monoclinic AlGa2InAs4 (Pm), neutral As-site vacancy (V_As) (next to 2 Al, 1 Ga and 1 In), 32-atom simulation cell by PBEsol (remark: doubtful) → net spin moment of the cell 0.334 μB, largest spin moment on one atom 0.022 μB
4H-SnS2 (P63mc), B dopant on a Sn site (B_Sn), 1 out of 8 by LDA → net spin moment of the cell 1 μB, largest spin moment on one atom 0.178 μB
Cd3ZnTe4 (Pm), neutral Cd vacancy (site 3 of 3), 32-atom cell by N12 (remark: doubtful: the moment doesn't fit the electron count, so bands are partly filled on this k-mesh) → net spin moment of the cell 0.750 μB, largest spin moment on one atom 0.079 μB
orthorhombic AlYO3, Sn dopant on an Y site (Sn_Y), 1 out of 8 by mBEEF → net spin moment of the cell 0.999 μB, largest spin moment on one atom 0.452 μB
CuIn4AlO8 (F-43m), neutral H interstitial, 28-atom cell by HSE06 → net spin moment of the cell 0.012 μB, largest spin moment on one atom 0.001 μB
monoclinic Zn3SbI3 (Pm), neutral Zn-on-Sb antisite defect (Zn_Sb), 28-atom simulation cell by LDA (remark: doubtful) → net spin moment of the cell 0.000 μB, largest spin moment on one atom 0.000 μB
monoclinic Al2CaO4 (P21/m), Sc dopant on a Ca site (Sc_Ca), 1 out of 4 by WC → net spin moment of the cell 1 μB, largest spin moment on one atom 0.469 μB
SrCu2O3 (Cmmm), Ti substituting for Sr, 1 in 6 by HSE06 (remark: doubtful: the cells may be in different spin or electronic states, so their differences needn't come from the stated change) → net spin moment of the cell 2 μB